First-principles data

| Formula | Functional | Remark | Result |
|---|---|---|---|
| YNiSb(110)/TiO$_{2}$(110) [P4$_{2}$/mnm] | r2SCAN+rVV10 | - | work of separation 1.57 J/m²; shortest distance across 2.11 Å; interface dipole -1.19 eV |
| NbSi$_{2}$(10$\bar{1}$0)/CaHCl(001) | r2SCAN+rVV10 | this method failed a lab check: work of separation | work of separation 0.537 J/m² |
| Pm-3m YZn(111) on Fddd TiGe2(010) | r2SCAN+rVV10 | - | work of separation 2.81 J/m²; shortest distance across 2.84 Å; contact potential -2.09 eV |
| cubic HfO$_{2}$(110)/CaCd$_{2}$As$_{2}$(10$\bar{1}$1) | r2SCAN+rVV10 | - | work of separation 0.721 J/m²; shortest distance across 2.30 Å; interface dipole -0.725 eV |
| LuN(100)/tetragonal HfO$_{2}$(001) | r2SCAN+rVV10 | - | work of separation 1.71 J/m²; shortest distance across 2.14 Å; interface dipole -2.61 eV |
| AlP(110)/ZnSnO$_{3}$(11$\bar{2}$0) | r2SCAN+rVV10 | - | work of separation 2.13 J/m²; shortest distance across 1.68 Å; interface dipole -0.835 eV |
| HfS$_{3}$(001)/Ge$_{2}$Sb$_{2}$Te$_{5}$(0001) | r2SCAN+rVV10 | - | work of separation 0.285 J/m²; shortest distance across 3.74 Å; interface dipole 0.0228 eV |
| F-43m CdSe(110) on F-43m SiC(110) | r2SCAN+rVV10 | - | work of separation 1.35 J/m²; shortest distance across 2.23 Å; interface dipole -0.497 eV |
| Nb$_{3}$Ge(110)/Mo$_{2}$C(010) | r2SCAN+rVV10 | - | work of separation 5.43 J/m²; shortest distance across 2.08 Å; contact potential -0.723 eV |
| PtSe$_{2}$(0001)/Cu(111) | r2SCAN+rVV10 | - | work of separation 1.35 J/m²; shortest distance across 2.34 Å; contact potential 0.0749 eV |
| RbTbSe$_{2}$(0001)/cubic ZrO$_{2}$(111) | r2SCAN+rVV10 | - | work of separation 0.221 J/m²; shortest distance across 3.00 Å; interface dipole -1.52 eV |
| TlAsS$_{2}$(001)/InP(100) | r2SCAN+rVV10 | - | work of separation 0.498 J/m²; shortest distance across 2.59 Å; interface dipole -0.711 eV |
| Cu(111)/TmN(100), lattice match 2 | r2SCAN+rVV10 | this method failed a lab check: work of separation | work of separation 1.56 J/m² |
| ZrSi$_{2}$(001)/BaAg$_{2}$(011) | r2SCAN+rVV10 | - | work of separation 1.53 J/m²; shortest distance across 2.51 Å; contact potential 2.05 eV |
| Rh(111)/MnTiO$_{3}$(0001) | r2SCAN+rVV10 | this method failed a lab check: work of separation | work of separation 1.46 J/m² |
| CaHI(001)/InP(110) | r2SCAN+rVV10 | - | work of separation 0.242 J/m²; shortest distance across 3.54 Å; interface dipole -0.348 eV |
| ThO$_{2}$(111)/GaAs(111)A, lattice match 3 | r2SCAN+rVV10 | - | work of separation 1.30 J/m²; shortest distance across 2.00 Å; interface dipole -1.27 eV |
| CuScO$_{2}$(11$\bar{2}$2)/CuInS$_{2}$(101) | r2SCAN+rVV10 | - | work of separation 1.43 J/m²; shortest distance across 2.06 Å; interface dipole -0.903 eV |
| Fm-3m SrCl2(110) on Pm-3m BaSnO3(110), fit 4 | r2SCAN+rVV10 | - | work of separation 0.763 J/m²; shortest distance across 2.34 Å; interface dipole -0.661 eV |
| LiI(100)/Si(110), lattice match 2 | r2SCAN+rVV10 | - | work of separation 0.334 J/m²; shortest distance across 2.58 Å; interface dipole -1.24 eV |
| F-43m BeSe(110) on Fd-3m Ge(110), fit 2 | r2SCAN+rVV10 | - | work of separation 0.746 J/m²; shortest distance across 2.29 Å; interface dipole 0.119 eV |
| RbLaO$_{2}$(10$\bar{1}$4)/CuGaSe$_{2}$(110) | r2SCAN+rVV10 | - | work of separation 0.656 J/m²; shortest distance across 1.81 Å; interface dipole -2.21 eV |
| BaAgSb(0001)/InSe(0001) [P$\bar{6}$m2] | r2SCAN+rVV10 | - | work of separation 0.567 J/m²; shortest distance across 3.17 Å; interface dipole -2.94 eV |
| Ta$_{4}$AlC$_{3}$(0001)/cubic TaN(100), lattice match 2 | r2SCAN+rVV10 | - | work of separation 3.45 J/m²; shortest distance across 2.22 Å; contact potential 1.83 eV |
| Tl(0001)/zircon-type HfSiO$_{4}$(101) interface | r2SCAN+rVV10 | this method failed a lab check: a work of adhesion's change between two substrates | work of separation 0.730 J/m²; work of adhesion (at most twice the metal's surface energy) 0.730 J/m²; contact angle 56.2 degrees |
| AlInN$_{2}$(100) [wurtzite (11-20)]/ZnO(11$\bar{2}$0), lattice match 2 | r2SCAN+rVV10 | - | work of separation 4.00 J/m²; shortest distance across 1.84 Å; interface dipole 0.534 eV |
| LiI(100)/As$_{2}$Se$_{3}$(010) | r2SCAN+rVV10 | - | work of separation 0.263 J/m²; shortest distance across 3.05 Å; interface dipole -0.00852 eV |
| InPO$_{4}$(010)/ZnO(10$\bar{1}$0) | r2SCAN+rVV10 | - | work of separation 1.59 J/m²; shortest distance across 1.92 Å; interface dipole 3.04 eV |
| PtTe$_{2}$(0001)/TiAlN$_{2}$(001) [rock salt (100)] | r2SCAN+rVV10 | - | work of separation 1.23 J/m²; shortest distance across 2.88 Å; contact potential 2.85 eV |
| Ibam SiS2(110) on P4/nmm AgLaOS(001), fit 3 | r2SCAN+rVV10 | - | work of separation 0.445 J/m²; shortest distance across 2.55 Å; interface dipole -0.552 eV |
| Bi$_{2}$Se$_{3}$(0001)/K$_{2}$SO$_{4}$(100) | r2SCAN+rVV10 | - | work of separation 0.148 J/m²; shortest distance across 3.09 Å; interface dipole 0.323 eV |
| PtSi(101)/YIr$_{2}$(110), lattice match 2 | r2SCAN+rVV10 | - | work of separation 4.16 J/m²; shortest distance across 2.33 Å; contact potential 0.545 eV |